DFT results

With r2SCAN+rVV10, we obtain for monoclinic (P21/c) HfO2 with Al on 12.5% of the cation sites, Ti on 6.25% of the cation sites and compensating vacancies on 3.12% of the O sites (stress-free, one quasi-random Hf26Al4Ti2O62 cell) a crystallographic density of 9.091 g/cm^3 and an effective IR-active phonon frequency of 345 cm-1. Calculations on amorphous Ir35Al65 (melt-quenched) with PBEsol (remark: a learned potential made the glass) yield a mass-to-volume ratio m/V of 9.30 g/cm^3. With r2SCAN+rVV10, we obtain for monoclinic (P21/c) ZrO2 with Y on 18.8% of the cation sites and compensating vacancies on 4.69% of the O sites (stress-free, one quasi-random Zr26Y6O61 cell) a crystallographic density of 5.597 g/cm^3 and an effective IR-active phonon frequency of 337 cm-1. With rev-vdW-DF2, we obtain for solid Ba(C2H12B2N)2(dme) (C2H12B2N has SMILES [BH3-][N+]([BH3-])(C)C) (molecules joined by long bonds, space group P21/c, 4 formula units per primitive cell) a dens. of 1.383 g/cm^3 and a unique-axis lattice constant of 17.208 Å. Calculations on Ge-doped monoclinic Hf0.5Zr0.5O2 (P21/c) with 6.25% of cation sites substituted (lattice-matched to the polar phase's (001) plane under -2% biaxial strain, own minimum-energy orientation, cation disorder from a single Hf15Zr15Ge2O64 SQS) with r2SCAN+rVV10 yield a crystallographic density of 8.036 g/cm^3 and an effective IR-active phonon frequency of 358 cm-1. Calculations on wurtzite GaN with Sb on 4.17% of the cation sites (stress-free, one quasi-random Ga46Sb2N48 cell) with r2SCAN+rVV10 yield a crystallographic density of 6.186 g/cm^3, an effective frequency of polar phonons polarised perpendicular to c of 490 cm-1 and a c-axis effective polar phonon wavenumber of 473 cm-1. Calculations on Sc-substituted wurtzite AlN (33.3% cation-site substitution) ((0001) growth plane, +3% biaxial strain, disorder represented by a single quasi-random Al32Sc16N48 supercell) with r2SCAN+rVV10 yield a crystallographic density of 3.346 g/cm^3, an effective frequency of polar phonons polarised perpendicular to c of 586 cm-1 and a c-axis effective polar phonon wavenumber of 429 cm-1. With r2SCAN+rVV10, we obtain for Ga-substituted wurtzite Al0.75Sc0.25N (8.33% cation-site substitution) ((0001) growth plane, +2% biaxial strain, disorder represented by a single quasi-random Al32Sc12Ga4N48 supercell) a crystallographic density of 3.537 g/cm^3, an effective frequency of polar phonons polarised perpendicular to c of 593 cm-1 and a c-axis effective polar phonon wavenumber of 477 cm-1. With r2SCAN+rVV10, we obtain for monoclinic (P21/c) HfO2 with N on 3.12% of the anion sites and F on 3.12% of the anion sites (Hf32O60N2F2 supercell, zero stress) a crystallographic density of 10.159 g/cm^3 and an effective IR-active phonon frequency of 348 cm-1. With r2SCAN+rVV10, we obtain for w-Al0.75Sc0.25N with 18.8% Zr and 6.25% compensating vacancies on the cation sublattice (fully relaxed Al24Sc12Zr9N48 supercell, one special quasi-random structure) a crystallographic density of 3.907 g/cm^3, an effective frequency of polar phonons polarised perpendicular to c of 575 cm-1 and a c-axis effective polar phonon wavenumber of 321 cm-1. With PBEsol, we obtain for randomly located boron interstitial defects (B_i) in hexagonal Ti (space group P63/mmc) (3.1 defects per 100 lattice sites) a volumetric mass density of 4.72 g/cm^3 and a volume change relative to the perfect crystal with the same number of lattice sites (uncertainty at least 0.5 percentage points) of 1.4 %. With r2SCAN+rVV10, we obtain for Pca2_1 ZrO2:(Gd,Ge) with 6.25% Gd and 3.12% Ge on the cation sublattice and 1.56% charge-compensating V_O on the O sublattice (fully relaxed Zr29Gd2GeO63 supercell, one special quasi-random structure) a crystallographic density of 6.117 g/cm^3 and an effective IR-active phonon frequency of 282 cm-1. Calculations on silicon-doped HfO2 in the polar Pca2_1 phase, Si on 6.25% of cation sites ((111) growth plane, -2% biaxial strain, disorder represented by a single quasi-random Hf30Si2O64 supercell) with r2SCAN+rVV10 yield a crystallographic density of 10.344 g/cm^3 and an effective IR-active phonon frequency of 299 cm-1. Calculations on polar o-HfO2 co-doped on the cation sublattice with Sc (9.38%) and P (9.38%) (fully relaxed Hf26Sc3P3O64 supercell, one special quasi-random structure) with r2SCAN+rVV10 yield a crystallographic density of 9.188 g/cm^3 and an effective IR-active phonon frequency of 293 cm-1. Calculations on cation–anion codoped Pca2₁ HfO2 (Sc on 3.12% of cation sites, H on 1.56% of anion sites) (fully relaxed Hf31ScO63H supercell, one special quasi-random structure) with r2SCAN+rVV10 yield a crystallographic density of 10.335 g/cm^3 and an effective IR-active phonon frequency of 317 cm-1. With r2SCAN+rVV10, we obtain for polar orthorhombic (Pca21) HfO2 with Si on 3.12% of the cation sites and uncompensated vacancies on 1.56% of the O sites (stress-free, one quasi-random Hf31SiO63 cell) a crystallographic density of 10.391 g/cm^3 and an effective IR-active phonon frequency of 310 cm-1. With r2SCAN+rVV10, we obtain for Gd-doped tetragonal (P42/nmc) Hf0.5Zr0.5O2 with Gd on 6.25% of cation sites and compensating vacancies on 1.56% of O sites (lattice-matched to the polar phase's (111) plane under -2% biaxial strain, own minimum-energy orientation, cation disorder from a single Hf15Zr15Gd2O63 SQS) (remark: the tetragonal cell is distorted, and is tetragonal only on average) a crystallographic density of 8.239 g/cm^3 and an effective IR-active phonon frequency of 264 cm-1. Calculations on Sc-Ta co-doped m-Hf0.5Zr0.5O2 (P21/c), 6.25 cat% Sc and 6.25 cat% Ta (fully relaxed Hf14Zr14Sc2Ta2O64 supercell, one special quasi-random structure) with r2SCAN+rVV10 yield a crystallographic density of 7.927 g/cm^3 and an effective IR-active phonon frequency of 347 cm-1. With r2SCAN+rVV10, we obtain for wurtzite Al0.67Sc0.33N with Mg on 4.17% of the cation sites and O on 4.17% of the anion sites (fully relaxed Al30Sc16Mg2N46O2 supercell, one special quasi-random structure) a crystallographic density of 3.376 g/cm^3, an effective frequency of polar phonons polarised perpendicular to c of 611 cm-1 and a c-axis effective polar phonon wavenumber of 464 cm-1. Calculations on Rh randomly substituted for Al in cubic RhAl (space group Pm-3m) (Al-site fraction 6%, overall site fraction 2.8/100) with PBEsol yield a volumetric mass density of 8.44 g/cm^3 and a volume change relative to the perfect crystal with the same number of lattice sites (uncertainty at least 0.5 percentage points) of 0.7 %. With r2SCAN+rVV10, we obtain for monoclinic (P21/c) Hf0.5Zr0.5O2 with Al on 6.25% of the cation sites and compensating vacancies on 1.56% of the O sites (clamped to the polar phase's (111) plane at -1% biaxial strain, in its own lowest orientation, one quasi-random Hf15Zr15Al2O63 cell) (remark: the monoclinic phase is strongly distorted) a crystallographic density of 7.722 g/cm^3 and an effective IR-active phonon frequency of 271 cm-1. Calculations on solid Ti(O2CtBu)3(OtBu) (molecular crystal, space group P21, 2 formula units per primitive cell) with rev-vdW-DF2 yield a dens. of 1.213 g/cm^3 and a unique-axis lattice constant of 9.219 Å. With r2SCAN+rVV10, we obtain for wurtzite GaN with Be on 18.8% of the cation sites and compensating vacancies on 6.25% of the N sites (stress-free, one quasi-random Ga39Be9N45 cell) a crystallographic density of 5.455 g/cm^3, an effective frequency of polar phonons polarised perpendicular to c of 577 cm-1 and a c-axis effective polar phonon wavenumber of 538 cm-1. With r2SCAN+rVV10, we obtain for polar Pca2₁ HfO2 containing Sc on 6.25% of cation sites together with compensating O-site vacancies on 1.56% of O sites ((001) growth plane, +1% biaxial strain, disorder represented by a single quasi-random Hf30Sc2O63 supercell) a crystallographic density of 9.965 g/cm^3 and an effective IR-active phonon frequency of 300 cm-1.